With transition-state theory on r2SCAN+rVV10, we obtain for the reaction [C8H17S]* + Ru(tmm)(CO)3 → [C8H17S]Ru(tmm)(CO)2* + CO (Ru(tmm)(CO)3 = tricarbonyl(trimethylenemethane)ruthenium) at a full inhibitor layer of 1-octanethiol (bound by OctSH → C8H17S* + ½ H2; 5.6 per nm²) on bare (100) face of TiN (lateral cell area 1.78 nm², under 10 Pa of gas) (remark: not checked against measurements; a structure isn't fully relaxed; from a constrained structure, not a true saddle; the final products' energy is unknown; with estimated vibrations) a log10 of the site-normalized net reaction rate in s⁻¹ at 150 °C, with competing channels neglected of -139.5, a log10 of the site-normalized net reaction rate in s⁻¹ at 250 °C, with competing channels neglected of -113.3 and a log10 of the site-normalized net reaction rate in s⁻¹ at 350 °C, with competing channels neglected of -95.5.

Calculations on aniline adsorbed on Ge(100) (2×1) reconstructed surface with every dimer atom capped by one H (slab cell with a surface area of 1.28 nm²) with ωB97M-V//r2SCAN+rVV10 (remark: not checked against measurements) yield an adsorption energy for molecular (undissociated) adsorption, negative if favorable of -0.47 eV.

Calculations on the reaction O-H* + HfCpCl3 → O-HfCl3* + CpH (HfCpCl3 = trichloro(cyclopentadienyl)hafnium) at a full inhibitor layer of acetylacetone (enol) (bound by Hacac + OH* → C5H7O2* + H2O; 3.3 per nm²), less one molecule per cell, on a-HfO2 slab with 6.7 surface OH per nm² (slab cell with a surface area of 1.19 nm²) with HSE06-D3(BJ)//r2SCAN+rVV10 (remark: not checked against measurements; one patch of a glass that a learned potential made) yield an apparent activation energy relative to the separated reactants of 0.86 eV, an activation barrier from the adsorbed state of 1.51 eV, a change in transition-state energy on inhibition, inhibited minus uninhibited, most favourable site on each surface of 2.17 eV, a reaction energy from the separated reactants to the adsorbed products of 0.07 eV and a reaction energy from the separated reactants to the separated products of -1.60 eV.

With ωB97M-V//r2SCAN+rVV10, we obtain for the reaction O-H* + LaCp3 → O-La(C5H5)2* + CpH (LaCp3 = tris(cyclopentadienyl)lanthanum) at a full inhibitor layer of (dimethylamino)trimethylsilane (bound by SiMe3(NMe2) + H* → SiC3H9* + C2H7N; 2.8 per nm²) on a-SiO2 slab with 4.1 surface OH per nm² (slab cell with a surface area of 1.45 nm²) (remark: not checked against measurements; one patch of a glass that a learned potential made; the slab has a lower form) a reaction energy from the separated reactants to the separated products of 0.42 eV.

Calculations on the reaction Ru(acac)3 → C15H20O6Ru* + H* (by C-H scission; Ru(acac)3 = tris(acetylacetonato)ruthenium) at a full inhibitor layer of acetic acid (bound by AcOH → C2H3O2* + ½ H2; 7.6 per nm²), less one molecule per cell, on clean Ru(0001) surface (slab cell with a surface area of 1.57 nm²) with rev-vdW-DF2//r2SCAN+rVV10 (remark: not checked against measurements) yield an apparent activation energy relative to the separated reactants of 0.58 eV, an activation barrier from the adsorbed state of 1.51 eV, a change in transition-state energy on inhibition, inhibited minus uninhibited, most favourable site on each surface of 3.47 eV and a reaction energy from the separated reactants to the adsorbed products of 0.16 eV.

Calculations on the reaction MoO2Cl2 → MoO2Cl* + Cl* at a full inhibitor layer of butanethiol (bound by BuSH → C4H9S* + ½ H2; 5.0 per nm²), less one molecule per cell, on Mo(110) with a (2×1) array of threefold-coordinated O adatoms at a coverage of 0.5 ML (slab cell with a surface area of 1.82 nm²) with r2SCAN+rVV10 (remark: not checked against measurements; the reference layer relaxed to a lower form) yield a reaction energy from the separated reactants to the adsorbed products of -0.39 eV.

Calculations on tetrakis(dimethylamido)hafnium adsorbed on a full inhibitor layer of phenylphosphonic acid (bound by PhPO3H2 → PC6H6O3* + ½ H2; 2.0 per nm²), less one molecule per cell, on clean W(110) surface (slab cell with a surface area of 1.48 nm²) with optB88-vdW//r2SCAN+rVV10 (remark: not checked against measurements) yield an adsorption energy for molecular (undissociated) adsorption, negative if favorable of -2.09 eV.

Calculations on the reaction Si-H* + RuCp2 → Si-Ru(C5H5)* + CpH (RuCp2 = bis(cyclopentadienyl)ruthenium) on H/Si(110) (1 H on each first-layer Si) (slab cell with a surface area of 1.25 nm²) with HSE06-D3(BJ)//r2SCAN+rVV10 with a ωB97M-V cluster correction (remark: r2SCAN+rVV10 missed its lab check on barriers) yield an apparent activation energy relative to the separated reactants of 2.38 eV.

With transition-state theory on rev-vdW-DF2//r2SCAN+rVV10, we obtain for the reaction HfCl4 → HfCl3* + Cl* at a full inhibitor layer of butylphosphonic acid (bound by BuPO3H2 → PC4H10O3* + ½ H2; 4.8 per nm²), less one molecule per cell, on clean Pt(111) surface (lateral cell area 1.67 nm², under 10 Pa of gas) (remark: not checked against measurements; an unconfirmed saddle; the product can fall back, so it assumes a further step that takes 1 s; the reference layer relaxed to a lower form; with estimated vibrations) a log10 of the site-normalized net reaction rate in s⁻¹ at 150 °C, with competing channels neglected of -2.7, a log10 of the site-normalized net reaction rate in s⁻¹ at 250 °C, with competing channels neglected of -2.0 and a log10 of the site-normalized net reaction rate in s⁻¹ at 350 °C, with competing channels neglected of -1.5.

With transition-state theory on optB88-vdW//r2SCAN+rVV10, we obtain for HfCl4 adsorbed on a full inhibitor layer of imidazole (bound by imidazole → C3H3N2* + ½ H2; 6.1 per nm²) on clean Cu(111) surface (slab cell with a surface area of 1.48 nm²) (remark: not checked against measurements; with estimated vibrations) a log10 of the first-order rate constant for molecular desorption in s⁻¹ at 150 °C of 11.0, a log10 of the first-order rate constant for molecular desorption in s⁻¹ at 250 °C of 12.1 and a log10 of the first-order rate constant for molecular desorption in s⁻¹ at 350 °C of 12.8.

Calculations on the reaction Ru(C6H6)(chd) → C12H13Ru* + H* (by C-H scission; Ru(C6H6)(chd) = (benzene)(1,3-cyclohexadiene)ruthenium) on clean (001) surface of C54-TiSi2 (slab cell with a surface area of 1.57 nm²) with optB88-vdW//r2SCAN+rVV10 (remark: not checked against measurements; the slab has a lower form) yield a reaction energy from the separated reactants to the adsorbed products, with the surface annealed of -2.94 eV.

With r2SCAN+rVV10, we obtain for bis(cyclopentadienyl)dihydridomolybdenum adsorbed on a full inhibitor layer of acetic acid (bound by AcOH + NH2* → C2H3O2* + NH3; 4.3 per nm²), less one molecule per cell, on amorphous Si3N4 with 4.3 NH2 and 4.3 NH per nm² (1.16 nm² cell) (remark: not checked against measurements; one patch of a glass that a learned potential made; the slab has a lower form) an adsorption energy for molecular (undissociated) adsorption, negative if favorable of -0.87 eV.

Calculations on the reaction Hf(NMe2)4 → Hf(NMe2)3* + NMe2* (Hf(NMe2)4 = tetrakis(dimethylamido)hafnium) on bare β-Mo2N(001) (1.44 nm² cell) with RPBE//r2SCAN+rVV10 (remark: not checked against measurements; its electronic state is in doubt; r2SCAN+rVV10's magnetism here may be an artefact; the slab has a lower form) yield a reaction energy from the separated reactants to the adsorbed products of 0.44 eV.

With transition-state theory on HSE06-D3(BJ)//r2SCAN+rVV10, we obtain for (1-ethyl-1,4-cyclohexadiene)(ethylbenzene)ruthenium adsorbed on 4H-SiC(0001), with one OH on each top Si atom (0.98 nm² cell, gas at 10 Pa) (remark: not checked against measurements; crowded by its periodic images; on the hexagonally stacked one of this polytype's two terraces) a log₁₀ of the equilibrium fractional surface coverage of the undissociated molecule at 250 °C, reactions excluded of -6.1.

Calculations on the reaction O-H* + HfCl4 → O-HfCl3* + HCl at a full inhibitor layer of butanethiol (bound by BuSH + OH* → C4H9S* + H2O; 3.8 per nm²), less one molecule per cell, on disordered RuO2 adlayer on Ru(0001) with surface OH coverage of 3.8 per nm² (model of native RuOx on Ru) (slab cell with a surface area of 1.57 nm²) with optB88-vdW//r2SCAN+rVV10 (remark: not checked against measurements; its electronic state is in doubt; one patch of a glass that a learned potential made; the reference layer relaxed to a lower form) yield an apparent activation energy relative to the separated reactants of -0.60 eV, an activation barrier from the adsorbed state of 0.98 eV, a change in transition-state energy on inhibition, inhibited minus uninhibited, most favourable site on each surface of 0.30 eV, a reaction energy from the separated reactants to the adsorbed products of -0.85 eV and a reaction energy from the separated reactants to the separated products of -0.66 eV.

With HSE06-D3(BJ)//r2SCAN+rVV10, we obtain for the reaction O-[C3H9Si]* + MoCl5 → O-MoCl4* + [C3H9Si]Cl at a full inhibitor layer of (dimethylamino)trimethylsilane (bound by SiMe3(NMe2) + H* → SiC3H9* + C2H7N; 2.8 per nm²) on OH-terminated wurtzite ZnO(0001) with a bridging hydroxyl density of 5.6 nm⁻² (slab cell with a surface area of 1.44 nm²) (remark: not checked against measurements; a surface atom is drawn up, over an unknown barrier; may be too low, as electrons probably enter the slab's coarsely sampled conduction band; other bonds change too; the polar slab has an unscreened field) a reaction energy from the separated reactants to the adsorbed products of -2.49 eV and a reaction energy from the separated reactants to the separated products of -2.45 eV.

With transition-state theory on r2SCAN+rVV10, we obtain for GaCl3 adsorbed on a full inhibitor layer of aniline (bound by aniline + OH* → C6H6N* + H2O; 4.5 per nm²), less one molecule per cell, on a-Al2O3 slab with 7.2 surface OH per nm² (lateral cell area 1.11 nm², under 10 Pa of gas) (remark: not checked against measurements; it binds more strongly between the inhibitors; one patch of a glass that a learned potential made; rates may be too high at low temperature; the slab has a lower form; with estimated vibrations) a log₁₀ of the equilibrium fractional surface coverage of the undissociated molecule at 250 °C, reactions excluded of -2.0.

With transition-state theory on r2SCAN+rVV10, we obtain for the reaction Ru(C5H5)(CO)2* + H2 → RuH(C5H5)(CO)2* + H* (with that H on an atom that held the fragment, and then RuC7H6O2 leaves to the gas) on amorphous WO3 with 4.1 OH per nm² (a model of tungsten's native oxide), carrying the product of O-H* + RuCpEt(CO)2 → O-Ru(C5H5)(CO)2* + C2H6 (lateral cell area 1.46 nm², under 10 Pa of gas) (remark: not checked against measurements; one patch of a glass that a learned potential made; the precursor's own reaction is doubtful) a base-10 logarithm of the product desorption rate constant in s⁻¹ at 250 °C of 10.6 and a log10 of the reactive sticking probability at 250 °C of -12.3.

With r2SCAN+rVV10, we obtain for the reaction Mo(cht)(CO)3 → C10H7MoO3* + H* (by C-H scission, and then H2O leaves to the gas, taking the surface's OH with it; Mo(cht)(CO)3 = tricarbonyl(cycloheptatriene)molybdenum) on Co native oxide surface model: wurtzite CoO(0001), 5.7 OH/nm², all bridging (slab cell with a surface area of 1.40 nm²) a H–O separation at the saddle point for the bond that forms of 1.29 Å, a C–Co separation at the saddle point for the bond that forms of 2.17 Å, a C–H separation at the saddle point for the bond that breaks of 1.40 Å, a lower bound on the imaginary frequency of the transition state of 1242 cm⁻¹ and a ZPE correction to the transition-state energy, relative to the separated reactants of -0.14 eV.